Simulation summary

[DFT-LDA] hexagonal Ti₂Sn in P6₃/mmc, Ag_Sn, 1 in every 12 substituted (remark: doubtful: it includes the strain energy of another functional's geometry): energy of substitution = 1.61 eV
[DFT (r2SCAN)] monoclinic Ag₉Ga₂Sn₁₆ in Cm, long dopant–dopant distance: density of electronic states g(E) within roughly 0.4 eV on either side of the Fermi level = 0.379 states/eV per atom
[vdW-DF-cx] orthorhombic Mo₂RhNi (110) in Pmmm, 6.6 Å thick film (remark: doubtful: it includes the strain energy of another functional's geometry): E_surf = 3.00 J m-2
[mTASK] tetragonal Rb₂CaMgSb₂ in P4̄m2, V_Sb⁰, 24-site supercell: largest atomic spin magnetic moment = 0.060 Bohr magnetons
[PET-OMat-S (machine-learned potential)] orthorhombic La₃MnRu₅Sb₆ in Cmm2, two dopants in close proximity (remark: doubtful: the cell, or its vacuum, may be too small for this result): E_int of the pair (< 0 for attraction) = -0.094 eV
[DFT (r2SCAN)] orthorhombic SrSnS₂ in Pmn2₁, V_Sn⁰, 32-atom supercell, elemental reference states: ΔE_f = 0.53 eV
[DFT (r2SCAN)] tetragonal VWSn (110) in I4/mmm, 4.5 Å thick film (remark: doubtful): vacuum work function = 4.70 eV
[WC] orthorhombic PdPtNi₆B₄ in Amm2 (remark: doubtful: it includes the strain energy of another functional's geometry): energy relative to the composition-weighted average of PdNi₃B₂ and PtNi₃B₂ in their Fmm2 forms = -0.290 meV/atom
[DFT (PBEsol)] C40 molybdenum disilicide, Re_Si, 1 in every 18 substituted: energy of substitution = 3.28 eV
[hybrid DFT (HSE06)] orthorhombic ordered BeZnS₀.₅Te₁.₅ in Pmm2: atomic volume = 23.2 Å³ per atom
[DFT (r2SCAN)] tetragonal ordered Zr₀.₅Ti₀.₅NbNi₂Si₄ in I4mm: atomic volume = 14.0 Å³ per atom
[HSEsol] orthorhombic ordered YSc₀.₅In₀.₅N₂ (110) in Pmm2, 8.4 Å thick film: E_vac − E_VBM = 3.72 eV
[SevenNet-l3i5 (machine-learned potential)] tetragonal YScSi in I4/mmm: ΔE_f = -0.67 eV/atom
[hybrid DFT (HSE06)] cubic AuInSb (110) in F4̄3m, 4.7 Å thick film: density of electronic states g(E) within roughly 0.2 eV on either side of the Fermi level = 0.365 states/eV per atom
[hybrid DFT (HSE06)] cubic CoAsTe in P2₁3, S_As, 1 in every 16 substituted (remark: doubtful: it includes the strain energy of another functional's geometry): energy of substitution = 0.44 eV
[SevenNet-l3i5 (machine-learned potential)] Li2SnGeS4 in Cm, Ga substituting for Sn, 1 in 4: energy of substitution = 0.37 eV
[DFT (PBEsol)] monoclinic Cu₂CdSnS₂Se₂ in C2, Pb_Sn, 1 in every 4 substituted: energy of substitution = 0.74 eV
[PET-OMat-S (machine-learned potential)] CoCuC8N12 in Cmmm (remark: not the ground state; doubtful: it includes the strain energy of another functional's geometry): ΔE_f = 0.29 eV/atom
[HISS] monoclinic BaCu₄P₂ in C2/m: density of electronic states g(E) within roughly 0.4 eV on either side of the Fermi level = 0.232 states/eV per atom
[DFT (r2SCAN)] rhombohedral NiGaO₃ in R3̄: θ_D from elastic constants = 621.2 K
[hybrid DFT (HSE06)] Na2YScSe4 in P2/m: calculated largest energy gap near the Fermi level = 2.411 eV, calculated electronic gap between occupied and empty levels = 2.411 eV
[vdW-DF3-opt1] TaMoS4 in R3m, Bi substituting for Ta, 1 in 4: density of electronic states g(E) within roughly 0.4 eV on either side of the Fermi level = 0.221 states/eV per atom
[DFT (r2SCAN)] tetragonal PdTl₂ in I4/mcm, Pt_Pd, 1 in every 8 substituted: length of lattice vector a = 6.813 Å, c-axis lattice parameter = 5.828 Å, average nearest-neighbor distance at the 10-coordinate dopant site = 2.928 Å, volume change per atom = 0.015 %
[DFT (r2SCAN)] tetragonal GdFeSi in P4/nmm: density of electronic states g(E) within roughly 0.4 eV on either side of the Fermi level = 0.734 states/eV per atom, DOS spin polarization near E_F = 0.63 %, largest atomic spin magnetic moment = 7.277 Bohr magnetons
[r2SCAN+D3(BJ)] Pt5S2Se3Te5 in P3m1, neutral Te vacancy (site 1 of 5), 60-atom cell: average outward relaxation of the first-neighbor shell around the defect = 0.076 Å, largest host-atom relaxation distance = 0.258 Å
[DFT (r2SCAN)] Pb6S5Se in C2/m (remark: doubtful): hole eff. mass (directional harmonic avg.) = 0.149 m₀
[PET-OMat-S (machine-learned potential)] Ba2SrGe6 in Immm: lowest optical phonon frequency at Γ (imaginary shown as negative) = 43.11 cm-1
[hybrid DFT (HSE06)] orthorhombic Mn₂CoB₂ in Cmmm, Ni_Mn, doped with 8.33% nickel: density of electronic states g(E) within roughly 0.4 eV on either side of the Fermi level = 0.237 states/eV per atom, DOS spin polarization near E_F = 21.58 %, net magnetic moment of the simulation cell (spin only) = 42.23 Bohr magnetons, largest atomic spin magnetic moment = 3.077 Bohr magnetons
[DFT (PBEsol)] C1b NiMnSb (110), 6.2 Å thick film: magnetic moment = 1.33 Bohr magnetons per atom
[HSEsol] rhombohedral Sc₄Ni₂ZnGa (101̄0) in R3̄m, 3.9 Å thick film: vacuum work function = 3.35 eV
[DFT (r2SCAN)] trigonal Zn₃S₂Se in P3m1, As_Se, 1 in every 4 substituted (remark: doubtful: the moment doesn't fit the electron count, so bands are partly filled on this k-mesh): net magnetic moment of the simulation cell (spin only) = 0.556 Bohr magnetons, largest atomic spin magnetic moment = 0.151 Bohr magnetons
[PET-OMAD-S (machine-learned potential)] Sn2GeSe3 in P3m1, (11-20) surface, 4.1 Å film: E_surf = 0.24 J m-2